- R-3c TeO3(01-12) grown on Fm-3m HfO2(110), coincidence cell 2: r²SCAN+rVV10 work of separation 1.17 J/m^2, minimum interfacial distance 2.06 Å, interface dipole (ID) 1.45 eV
- P6/mmm YGa2(11-20) on P63/mmc Mg3BN3(10-10): r²SCAN+rVV10 (remark: this method failed a lab check: work of separation) work of separation 1.21 J/m^2